| formula | space group | case | experiment | method | result |
|---|---|---|---|---|---|
| BiInO3 (bismuth indate) | Pna21 | temperature: 300 | - | Boltzmann equation in PET-MAD, on a structure that the potential relaxed and DFT didn't | mean lattice thermal conductivity at 300 K by the Boltzmann equation in a learned potential 3.56 W/(m K); lattice thermal conductivity in its best direction at 300 K by the Boltzmann equation in a learned potential 3.88 W/(m K); lattice thermal conductivity in its worst direction at 300 K by the Boltzmann equation in a learned potential 3.28 W/(m K); ratio of the best direction's lattice thermal conductivity to the worst's at 300 K by the Boltzmann equation in a learned potential 1.18; mean lattice thermal conductivity with one isotope of each element at 300 K by the Boltzmann equation in a learned potential 3.56 W/(m K); mean width of the phonons, as a share of their frequency, at 300 K by the Boltzmann equation in a learned potential 3.7 % |
| KNaTe | Pnma | temperature: 300 | - | Boltzmann equation in PET-MAD, on a structure that the potential relaxed and DFT didn't | mean lattice thermal conductivity at 300 K by the Boltzmann equation in a learned potential 1.24 W/(m K); lattice thermal conductivity in its best direction at 300 K by the Boltzmann equation in a learned potential 1.43 W/(m K); lattice thermal conductivity in its worst direction at 300 K by the Boltzmann equation in a learned potential 1.13 W/(m K); ratio of the best direction's lattice thermal conductivity to the worst's at 300 K by the Boltzmann equation in a learned potential 1.27; mean lattice thermal conductivity with one isotope of each element at 300 K by the Boltzmann equation in a learned potential 1.25 W/(m K); mean width of the phonons, as a share of their frequency, at 300 K by the Boltzmann equation in a learned potential 3.0 % |
| HfS3 (hafnium trisulphide) | P21/m | temperature: 300 | - | Boltzmann equation in PET-MAD (on a structure that the potential relaxed and DFT didn't) | mean lattice thermal conductivity at 300 K by the Boltzmann equation in a learned potential 10.70 W/(m K); lattice thermal conductivity in its best direction at 300 K by the Boltzmann equation in a learned potential 22.00 W/(m K); lattice thermal conductivity in its worst direction at 300 K by the Boltzmann equation in a learned potential 0.70 W/(m K); ratio of the best direction's lattice thermal conductivity to the worst's at 300 K by the Boltzmann equation in a learned potential 30.15; mean lattice thermal conductivity with one isotope of each element at 300 K by the Boltzmann equation in a learned potential 10.80 W/(m K); mean width of the phonons, as a share of their frequency, at 300 K by the Boltzmann equation in a learned potential 1.3 % |
| K2ZnO2 | Ibam | temperature: 300 | - | Boltzmann equation in PET-MAD, on a structure that the potential relaxed and DFT didn't | mean lattice thermal conductivity at 300 K by the Boltzmann equation in a learned potential 1.41 W/(m K); lattice thermal conductivity in its best direction at 300 K by the Boltzmann equation in a learned potential 1.95 W/(m K); lattice thermal conductivity in its worst direction at 300 K by the Boltzmann equation in a learned potential 0.89 W/(m K); ratio of the best direction's lattice thermal conductivity to the worst's at 300 K by the Boltzmann equation in a learned potential 2.20; mean lattice thermal conductivity with one isotope of each element at 300 K by the Boltzmann equation in a learned potential 1.42 W/(m K); mean width of the phonons, as a share of their frequency, at 300 K by the Boltzmann equation in a learned potential 7.8 % |
| NaBaP | P-62m | temperature: 300 | - | Boltzmann equation in PET-MAD (on a structure that the potential relaxed and DFT didn't) | mean lattice thermal conductivity at 300 K by the Boltzmann equation in a learned potential 2.10 W/(m K); lattice thermal conductivity in its best direction at 300 K by the Boltzmann equation in a learned potential 2.60 W/(m K); lattice thermal conductivity in its worst direction at 300 K by the Boltzmann equation in a learned potential 1.80 W/(m K); ratio of the best direction's lattice thermal conductivity to the worst's at 300 K by the Boltzmann equation in a learned potential 1.45; mean lattice thermal conductivity with one isotope of each element at 300 K by the Boltzmann equation in a learned potential 2.10 W/(m K); mean width of the phonons, as a share of their frequency, at 300 K by the Boltzmann equation in a learned potential 2.5 % |
| BaBi2S4 | Pnma | temperature: 300 | - | Boltzmann equation in PET-OMAD, on a structure that the potential relaxed and DFT didn't | mean lattice thermal conductivity at 300 K by the Boltzmann equation in a learned potential 1.30 W/(m K); lattice thermal conductivity in its best direction at 300 K by the Boltzmann equation in a learned potential 1.89 W/(m K); lattice thermal conductivity in its worst direction at 300 K by the Boltzmann equation in a learned potential 0.82 W/(m K); ratio of the best direction's lattice thermal conductivity to the worst's at 300 K by the Boltzmann equation in a learned potential 2.30; mean lattice thermal conductivity with one isotope of each element at 300 K by the Boltzmann equation in a learned potential 1.30 W/(m K); mean width of the phonons, as a share of their frequency, at 300 K by the Boltzmann equation in a learned potential 5.6 % |
| Li4Sr4Cu3N5 | Cmmm | temperature: 300 | - | Boltzmann equation in PET-MAD, on a structure that the potential relaxed and DFT didn't | mean lattice thermal conductivity at 300 K by the Boltzmann equation in a learned potential 9.65 W/(m K); mean lattice thermal conductivity with one isotope of each element at 300 K by the Boltzmann equation in a learned potential 10.08 W/(m K); mean width of the phonons, as a share of their frequency, at 300 K by the Boltzmann equation in a learned potential 1.9 %; share of the lattice thermal conductivity that is tunnelling between modes at 300 K by the Boltzmann equation in a learned potential 4 %; share of the heat-carrying phonons' scattering that is by four-phonon collisions at 300 K by the Boltzmann equation in a learned potential 10 %; free path beyond which half of the heat is carried at 300 K by the Boltzmann equation in a learned potential 20.9 nm |
| LaAsO4 (lanthanum orthoarsenate) | P21/c | temperature: 300 | - | Boltzmann equation in PET-MAD, on a structure that the potential relaxed and DFT didn't | mean lattice thermal conductivity at 300 K by the Boltzmann equation in a learned potential 2.32 W/(m K); lattice thermal conductivity in its best direction at 300 K by the Boltzmann equation in a learned potential 2.64 W/(m K); lattice thermal conductivity in its worst direction at 300 K by the Boltzmann equation in a learned potential 2.12 W/(m K); ratio of the best direction's lattice thermal conductivity to the worst's at 300 K by the Boltzmann equation in a learned potential 1.24; mean lattice thermal conductivity with one isotope of each element at 300 K by the Boltzmann equation in a learned potential 2.32 W/(m K); mean width of the phonons, as a share of their frequency, at 300 K by the Boltzmann equation in a learned potential 2.6 % |
| NaBi2InO6 | P3 | temperature: 300 | - | Boltzmann equation in PET-MAD, on a structure that the potential relaxed and DFT didn't | mean lattice thermal conductivity at 300 K by the Boltzmann equation in a learned potential 2.85 W/(m K); mean lattice thermal conductivity with one isotope of each element at 300 K by the Boltzmann equation in a learned potential 2.85 W/(m K); mean width of the phonons, as a share of their frequency, at 300 K by the Boltzmann equation in a learned potential 3.3 %; share of the lattice thermal conductivity that is tunnelling between modes at 300 K by the Boltzmann equation in a learned potential 18 %; share of the heat-carrying phonons' scattering that is by four-phonon collisions at 300 K by the Boltzmann equation in a learned potential 5 %; free path beyond which half of the heat is carried at 300 K by the Boltzmann equation in a learned potential 37.7 nm |
| K2Na3GaO4 | Pmc21 | temperature: 300 | - | Boltzmann equation in PET-MAD, on a structure that the potential relaxed and DFT didn't | mean lattice thermal conductivity at 300 K by the Boltzmann equation in a learned potential 1.13 W/(m K); lattice thermal conductivity in its best direction at 300 K by the Boltzmann equation in a learned potential 1.31 W/(m K); lattice thermal conductivity in its worst direction at 300 K by the Boltzmann equation in a learned potential 0.88 W/(m K); ratio of the best direction's lattice thermal conductivity to the worst's at 300 K by the Boltzmann equation in a learned potential 1.48; mean lattice thermal conductivity with one isotope of each element at 300 K by the Boltzmann equation in a learned potential 1.14 W/(m K); mean width of the phonons, as a share of their frequency, at 300 K by the Boltzmann equation in a learned potential 4.4 % |
| In2Se3 (diindium triselenide) | C2 | temperature: 300 | In2Se3 (α): thermal conductivity = 1.05 W/(m K) (300 K) | Boltzmann equation in PET-MAD, on a structure that the potential relaxed and DFT didn't | mean lattice thermal conductivity at 300 K by the Boltzmann equation in a learned potential 2.62 W/(m K); lattice thermal conductivity in its best direction at 300 K by the Boltzmann equation in a learned potential 2.84 W/(m K); lattice thermal conductivity in its worst direction at 300 K by the Boltzmann equation in a learned potential 2.32 W/(m K); ratio of the best direction's lattice thermal conductivity to the worst's at 300 K by the Boltzmann equation in a learned potential 1.23; mean lattice thermal conductivity with one isotope of each element at 300 K by the Boltzmann equation in a learned potential 2.65 W/(m K); mean width of the phonons, as a share of their frequency, at 300 K by the Boltzmann equation in a learned potential 1.4 % |
| Zr2NS2Cl | P-3m1 | temperature: 300 | - | Boltzmann equation in PET-MAD, on a structure that the potential relaxed and DFT didn't | mean lattice thermal conductivity at 300 K by the Boltzmann equation in a learned potential 10.30 W/(m K); lattice thermal conductivity in its best direction at 300 K by the Boltzmann equation in a learned potential 15.27 W/(m K); lattice thermal conductivity in its worst direction at 300 K by the Boltzmann equation in a learned potential 0.37 W/(m K); ratio of the best direction's lattice thermal conductivity to the worst's at 300 K by the Boltzmann equation in a learned potential 41.55; mean lattice thermal conductivity with one isotope of each element at 300 K by the Boltzmann equation in a learned potential 10.73 W/(m K); mean width of the phonons, as a share of their frequency, at 300 K by the Boltzmann equation in a learned potential 2.4 % |
| SmThN2I | P3m1 | temperature: 300 | - | Boltzmann equation in PET-OMat, on a structure that the potential relaxed and DFT didn't | mean lattice thermal conductivity at 300 K by the Boltzmann equation in a learned potential 6.78 W/(m K); lattice thermal conductivity in its best direction at 300 K by the Boltzmann equation in a learned potential 9.24 W/(m K); lattice thermal conductivity in its worst direction at 300 K by the Boltzmann equation in a learned potential 1.86 W/(m K); ratio of the best direction's lattice thermal conductivity to the worst's at 300 K by the Boltzmann equation in a learned potential 4.96; mean lattice thermal conductivity with one isotope of each element at 300 K by the Boltzmann equation in a learned potential 6.87 W/(m K); mean width of the phonons, as a share of their frequency, at 300 K by the Boltzmann equation in a learned potential 1.3 % |
| Ca2Mg2WSb2O12 | C2/m | temperature: 300 | - | Boltzmann equation in PET-MAD, on a structure that the potential relaxed and DFT didn't | mean lattice thermal conductivity at 300 K by the Boltzmann equation in a learned potential 6.01 W/(m K); lattice thermal conductivity in its best direction at 300 K by the Boltzmann equation in a learned potential 8.07 W/(m K); lattice thermal conductivity in its worst direction at 300 K by the Boltzmann equation in a learned potential 2.56 W/(m K); ratio of the best direction's lattice thermal conductivity to the worst's at 300 K by the Boltzmann equation in a learned potential 3.16; mean lattice thermal conductivity with one isotope of each element at 300 K by the Boltzmann equation in a learned potential 6.05 W/(m K); mean width of the phonons, as a share of their frequency, at 300 K by the Boltzmann equation in a learned potential 1.9 % |
| CaRh2O4 | Fd-3m | temperature: 300 | - | Boltzmann equation in PET-MAD, on a structure that the potential relaxed and DFT didn't | mean lattice thermal conductivity at 300 K by the Boltzmann equation in a learned potential 18.02 W/(m K); lattice thermal conductivity in its best direction at 300 K by the Boltzmann equation in a learned potential 18.02 W/(m K); lattice thermal conductivity in its worst direction at 300 K by the Boltzmann equation in a learned potential 18.02 W/(m K); ratio of the best direction's lattice thermal conductivity to the worst's at 300 K by the Boltzmann equation in a learned potential 1.00; mean lattice thermal conductivity with one isotope of each element at 300 K by the Boltzmann equation in a learned potential 18.14 W/(m K); mean width of the phonons, as a share of their frequency, at 300 K by the Boltzmann equation in a learned potential 0.7 % |
| KCd2Zn2P3 | R-3m | temperature: 300 | - | Boltzmann equation in PET-MAD, on a structure that the potential relaxed and DFT didn't | mean lattice thermal conductivity at 300 K by the Boltzmann equation in a learned potential 2.34 W/(m K); lattice thermal conductivity in its best direction at 300 K by the Boltzmann equation in a learned potential 3.05 W/(m K); lattice thermal conductivity in its worst direction at 300 K by the Boltzmann equation in a learned potential 0.91 W/(m K); ratio of the best direction's lattice thermal conductivity to the worst's at 300 K by the Boltzmann equation in a learned potential 3.37; mean lattice thermal conductivity with one isotope of each element at 300 K by the Boltzmann equation in a learned potential 2.39 W/(m K); mean width of the phonons, as a share of their frequency, at 300 K by the Boltzmann equation in a learned potential 3.8 % |
| Cs2RbCu3P2 | R-3m | temperature: 300 | - | Boltzmann equation in PET-MAD, on a structure that the potential relaxed and DFT didn't | mean lattice thermal conductivity at 300 K by the Boltzmann equation in a learned potential 0.72 W/(m K); lattice thermal conductivity in its best direction at 300 K by the Boltzmann equation in a learned potential 0.76 W/(m K); lattice thermal conductivity in its worst direction at 300 K by the Boltzmann equation in a learned potential 0.65 W/(m K); ratio of the best direction's lattice thermal conductivity to the worst's at 300 K by the Boltzmann equation in a learned potential 1.18; mean lattice thermal conductivity with one isotope of each element at 300 K by the Boltzmann equation in a learned potential 0.73 W/(m K); mean width of the phonons, as a share of their frequency, at 300 K by the Boltzmann equation in a learned potential 5.4 % |
| In2Ge3O2 | P-421m | temperature: 300 | - | Boltzmann equation in PET-MAD, on a structure that the potential relaxed and DFT didn't | mean lattice thermal conductivity at 300 K by the Boltzmann equation in a learned potential 12.82 W/(m K); lattice thermal conductivity in its best direction at 300 K by the Boltzmann equation in a learned potential 13.66 W/(m K); lattice thermal conductivity in its worst direction at 300 K by the Boltzmann equation in a learned potential 11.13 W/(m K); ratio of the best direction's lattice thermal conductivity to the worst's at 300 K by the Boltzmann equation in a learned potential 1.23; mean lattice thermal conductivity with one isotope of each element at 300 K by the Boltzmann equation in a learned potential 13.06 W/(m K); mean width of the phonons, as a share of their frequency, at 300 K by the Boltzmann equation in a learned potential 1.4 % |
| Li2BeCl4 | R-3 | temperature: 300 | - | Boltzmann equation in PET-MAD, on a structure that the potential relaxed and DFT didn't | mean lattice thermal conductivity at 300 K by the Boltzmann equation in a learned potential 0.61 W/(m K); lattice thermal conductivity in its best direction at 300 K by the Boltzmann equation in a learned potential 0.73 W/(m K); lattice thermal conductivity in its worst direction at 300 K by the Boltzmann equation in a learned potential 0.55 W/(m K); ratio of the best direction's lattice thermal conductivity to the worst's at 300 K by the Boltzmann equation in a learned potential 1.33; mean lattice thermal conductivity with one isotope of each element at 300 K by the Boltzmann equation in a learned potential 0.61 W/(m K); mean width of the phonons, as a share of their frequency, at 300 K by the Boltzmann equation in a learned potential 6.6 % |
| Cd2CoTaO6 | R-3 | temperature: 300 | - | Boltzmann equation in PET-MAD, on a structure that the potential relaxed and DFT didn't | mean lattice thermal conductivity at 300 K by the Boltzmann equation in a learned potential 2.65 W/(m K); lattice thermal conductivity in its best direction at 300 K by the Boltzmann equation in a learned potential 2.73 W/(m K); lattice thermal conductivity in its worst direction at 300 K by the Boltzmann equation in a learned potential 2.51 W/(m K); ratio of the best direction's lattice thermal conductivity to the worst's at 300 K by the Boltzmann equation in a learned potential 1.09; mean lattice thermal conductivity with one isotope of each element at 300 K by the Boltzmann equation in a learned potential 2.66 W/(m K); mean width of the phonons, as a share of their frequency, at 300 K by the Boltzmann equation in a learned potential 4.1 % |
| LiTaSe2 | P63/mmc | temperature: 300 | - | Boltzmann equation in PET-MAD (on a structure that the potential relaxed and DFT didn't) | mean lattice thermal conductivity at 300 K by the Boltzmann equation in a learned potential 8.30 W/(m K); lattice thermal conductivity in its best direction at 300 K by the Boltzmann equation in a learned potential 10.80 W/(m K); lattice thermal conductivity in its worst direction at 300 K by the Boltzmann equation in a learned potential 3.40 W/(m K); ratio of the best direction's lattice thermal conductivity to the worst's at 300 K by the Boltzmann equation in a learned potential 3.16; mean lattice thermal conductivity with one isotope of each element at 300 K by the Boltzmann equation in a learned potential 8.60 W/(m K); mean width of the phonons, as a share of their frequency, at 300 K by the Boltzmann equation in a learned potential 2.3 % |
| La2GeI2 | R-3m | temperature: 300 | - | Boltzmann equation in PET-MAD, on a structure that the potential relaxed and DFT didn't | mean lattice thermal conductivity at 300 K by the Boltzmann equation in a learned potential 3.06 W/(m K); lattice thermal conductivity in its best direction at 300 K by the Boltzmann equation in a learned potential 4.47 W/(m K); lattice thermal conductivity in its worst direction at 300 K by the Boltzmann equation in a learned potential 0.24 W/(m K); ratio of the best direction's lattice thermal conductivity to the worst's at 300 K by the Boltzmann equation in a learned potential 18.89; mean lattice thermal conductivity with one isotope of each element at 300 K by the Boltzmann equation in a learned potential 3.07 W/(m K); mean width of the phonons, as a share of their frequency, at 300 K by the Boltzmann equation in a learned potential 1.3 % |
| CsBaI3 | Pnma | temperature: 300 | - | Boltzmann equation in PET-MAD, on a structure that the potential relaxed and DFT didn't | mean lattice thermal conductivity at 300 K by the Boltzmann equation in a learned potential 0.38 W/(m K); lattice thermal conductivity in its best direction at 300 K by the Boltzmann equation in a learned potential 0.41 W/(m K); lattice thermal conductivity in its worst direction at 300 K by the Boltzmann equation in a learned potential 0.36 W/(m K); ratio of the best direction's lattice thermal conductivity to the worst's at 300 K by the Boltzmann equation in a learned potential 1.16; mean lattice thermal conductivity with one isotope of each element at 300 K by the Boltzmann equation in a learned potential 0.38 W/(m K); mean width of the phonons, as a share of their frequency, at 300 K by the Boltzmann equation in a learned potential 4.7 % |
| MgZn2P2 | P-3m1 | temperature: 300, grain: 50 | - | Boltzmann equation in PET-MAD (on a structure that the potential relaxed and DFT didn't) | mean lattice thermal conductivity at 300 K by the Boltzmann equation in a learned potential 3.10 W/(m K); lattice thermal conductivity in its best direction at 300 K by the Boltzmann equation in a learned potential 3.30 W/(m K); lattice thermal conductivity in its worst direction at 300 K by the Boltzmann equation in a learned potential 2.80 W/(m K); ratio of the best direction's lattice thermal conductivity to the worst's at 300 K by the Boltzmann equation in a learned potential 1.18; mean lattice thermal conductivity with one isotope of each element at 300 K by the Boltzmann equation in a learned potential 3.20 W/(m K); mean width of the phonons, as a share of their frequency, at 300 K by the Boltzmann equation in a learned potential 4.5 % |
| Y3AuSiSe7 | P63 | temperature: 300 | - | Boltzmann equation in PET-MAD, on a structure that the potential relaxed and DFT didn't | mean lattice thermal conductivity at 300 K by the Boltzmann equation in a learned potential 0.91 W/(m K); lattice thermal conductivity in its best direction at 300 K by the Boltzmann equation in a learned potential 1.11 W/(m K); lattice thermal conductivity in its worst direction at 300 K by the Boltzmann equation in a learned potential 0.81 W/(m K); ratio of the best direction's lattice thermal conductivity to the worst's at 300 K by the Boltzmann equation in a learned potential 1.36; mean lattice thermal conductivity with one isotope of each element at 300 K by the Boltzmann equation in a learned potential 0.93 W/(m K); mean width of the phonons, as a share of their frequency, at 300 K by the Boltzmann equation in a learned potential 2.5 % |
| Cs3TaO8 | I-42m | temperature: 300 | - | Boltzmann equation in PET-MAD, on a structure that the potential relaxed and DFT didn't | mean lattice thermal conductivity at 300 K by the Boltzmann equation in a learned potential 0.79 W/(m K); lattice thermal conductivity in its best direction at 300 K by the Boltzmann equation in a learned potential 0.82 W/(m K); lattice thermal conductivity in its worst direction at 300 K by the Boltzmann equation in a learned potential 0.74 W/(m K); ratio of the best direction's lattice thermal conductivity to the worst's at 300 K by the Boltzmann equation in a learned potential 1.10; mean lattice thermal conductivity with one isotope of each element at 300 K by the Boltzmann equation in a learned potential 0.79 W/(m K); mean width of the phonons, as a share of their frequency, at 300 K by the Boltzmann equation in a learned potential 5.2 % |
| SrSnB2O6 | R-3 | temperature: 300 | - | Boltzmann equation in PET-MAD, on a structure that the potential relaxed and DFT didn't | mean lattice thermal conductivity at 300 K by the Boltzmann equation in a learned potential 5.79 W/(m K); lattice thermal conductivity in its best direction at 300 K by the Boltzmann equation in a learned potential 6.26 W/(m K); lattice thermal conductivity in its worst direction at 300 K by the Boltzmann equation in a learned potential 4.84 W/(m K); ratio of the best direction's lattice thermal conductivity to the worst's at 300 K by the Boltzmann equation in a learned potential 1.29; mean lattice thermal conductivity with one isotope of each element at 300 K by the Boltzmann equation in a learned potential 5.86 W/(m K); mean width of the phonons, as a share of their frequency, at 300 K by the Boltzmann equation in a learned potential 1.8 % |
| BaZrN2 | P4/nmm | temperature: 300 | - | Boltzmann equation in PET-MAD, on a structure that the potential relaxed and DFT didn't | mean lattice thermal conductivity at 300 K by the Boltzmann equation in a learned potential 6.11 W/(m K); lattice thermal conductivity in its best direction at 300 K by the Boltzmann equation in a learned potential 7.05 W/(m K); lattice thermal conductivity in its worst direction at 300 K by the Boltzmann equation in a learned potential 4.21 W/(m K); ratio of the best direction's lattice thermal conductivity to the worst's at 300 K by the Boltzmann equation in a learned potential 1.67; mean lattice thermal conductivity with one isotope of each element at 300 K by the Boltzmann equation in a learned potential 6.14 W/(m K); mean width of the phonons, as a share of their frequency, at 300 K by the Boltzmann equation in a learned potential 1.6 % |
| PtGeSb | P21/c | temperature: 300 | - | Boltzmann equation in PET-MAD, on a structure that the potential relaxed and DFT didn't | mean lattice thermal conductivity at 300 K by the Boltzmann equation in a learned potential 9.51 W/(m K); lattice thermal conductivity in its best direction at 300 K by the Boltzmann equation in a learned potential 11.89 W/(m K); lattice thermal conductivity in its worst direction at 300 K by the Boltzmann equation in a learned potential 5.88 W/(m K); ratio of the best direction's lattice thermal conductivity to the worst's at 300 K by the Boltzmann equation in a learned potential 2.02; mean lattice thermal conductivity with one isotope of each element at 300 K by the Boltzmann equation in a learned potential 9.62 W/(m K); mean width of the phonons, as a share of their frequency, at 300 K by the Boltzmann equation in a learned potential 0.6 % |
| Cs2Au2TiTe4 | P42/mcm | temperature: 300 | - | Boltzmann equation in PET-MAD, on a structure that the potential relaxed and DFT didn't | mean lattice thermal conductivity at 300 K by the Boltzmann equation in a learned potential 0.42 W/(m K); lattice thermal conductivity in its best direction at 300 K by the Boltzmann equation in a learned potential 0.47 W/(m K); lattice thermal conductivity in its worst direction at 300 K by the Boltzmann equation in a learned potential 0.33 W/(m K); ratio of the best direction's lattice thermal conductivity to the worst's at 300 K by the Boltzmann equation in a learned potential 1.43; mean lattice thermal conductivity with one isotope of each element at 300 K by the Boltzmann equation in a learned potential 0.44 W/(m K); mean width of the phonons, as a share of their frequency, at 300 K by the Boltzmann equation in a learned potential 7.3 % |
| Na3AlP2 | Ibam | temperature: 300 | - | Boltzmann equation in PET-MAD, on a structure that the potential relaxed and DFT didn't | mean lattice thermal conductivity at 300 K by the Boltzmann equation in a learned potential 1.50 W/(m K); lattice thermal conductivity in its best direction at 300 K by the Boltzmann equation in a learned potential 1.93 W/(m K); lattice thermal conductivity in its worst direction at 300 K by the Boltzmann equation in a learned potential 1.27 W/(m K); ratio of the best direction's lattice thermal conductivity to the worst's at 300 K by the Boltzmann equation in a learned potential 1.52; mean lattice thermal conductivity with one isotope of each element at 300 K by the Boltzmann equation in a learned potential 1.50 W/(m K); mean width of the phonons, as a share of their frequency, at 300 K by the Boltzmann equation in a learned potential 5.1 % |
| SrMgGe2O6 | C2/c | temperature: 300 | - | Boltzmann equation in PET-MAD, on a structure that the potential relaxed and DFT didn't | mean lattice thermal conductivity at 300 K by the Boltzmann equation in a learned potential 4.05 W/(m K); lattice thermal conductivity in its best direction at 300 K by the Boltzmann equation in a learned potential 4.71 W/(m K); lattice thermal conductivity in its worst direction at 300 K by the Boltzmann equation in a learned potential 3.54 W/(m K); ratio of the best direction's lattice thermal conductivity to the worst's at 300 K by the Boltzmann equation in a learned potential 1.33; mean lattice thermal conductivity with one isotope of each element at 300 K by the Boltzmann equation in a learned potential 4.08 W/(m K); mean width of the phonons, as a share of their frequency, at 300 K by the Boltzmann equation in a learned potential 2.0 % |